Task: estimate the PET-MAD-S 1.6 (machine-learned potential) result for a neutral missing C atom in rhombohedral C1 Si6 Sn1 (R3m, #160) (supercell size: 32 atoms, reference: pure elements).
Answer: defect formation enthalpy ΔHf -0.12 eV

Task: estimate the MACE-MPA-0 (machine-learned potential) result for a neutral Pb antisite on the Si site in a sheet of C2 Pb3 Si1 (supercell size: 24 atoms, reference: pure elements).
Answer: defect formation enthalpy ΔHf 0.89 eV

Task: estimate the SCAN result for neutral interstitial C in hcp yttrium (P6₃/mmc, #194) (supercell size: 36 atoms, reference: pure elements) (remark: doubtful: it includes the strain energy of another functional's geometry).
Answer: defect formation enthalpy ΔHf -0.76 eV

Q: What does DFT (PBEsol) give for a neutral H vacancy in NaBH4 (P42/nmc) (24-atom cell, from the pure elements)?
A: The defect formation enthalpy ΔHf is 2.04 eV.

Q: What does optB88-vdW give for a neutral Ge vacancy (site 1 of 2) in Ge3Si5 (Amm2) (32-atom cell, Ge-rich) (remark: doubtful: it includes the strain energy of another functional's geometry)?
A: The defect formation enthalpy ΔHf is 2.81 eV.

Q: What does PET-OMat-S (machine-learned potential) give for a neutral missing Te atom in chalcopyrite silver indium ditelluride (supercell size: 32 atoms, reference: pure elements)?
A: The defect formation enthalpy ΔHf is 1.69 eV.

Task: estimate the DFT-LDA result for a neutral missing Bi atom in a sheet of Bi1 Sb1 Se3 (supercell size: 35 atoms, reference: pure elements).
Answer: defect formation enthalpy ΔHf 2.90 eV

Q: What does DFT (PBE) give for a neutral C vacancy in Nb3CN2 (R32) (24-atom cell, from the pure elements) (remark: doubtful: it includes the strain energy of another functional's geometry)?
A: The defect formation enthalpy ΔHf is 1.62 eV.